Simulation summary

1. a-InGaZnO (In:Ga:Zn = 1:1:4), O atom (bonded to 1 In and 3 Zn; 2.78 Å from the defect) at an O vacancy holding two H (charge 0; as two H on metals; the missing O was bonded to 4 Zn; nearest metals Zn at 1.9 Å, Zn at 2.0 Å, Zn at 2.1 Å, Zn at 2.1 Å and Zn at 3.7 Å): HSE06 on r²SCAN geometries (remark: such values missed their lab check; a learned potential made the glass; includes a lasting rearrangement of the glass) quadrupole coupling C_Q of ¹⁷O -2.63 MHz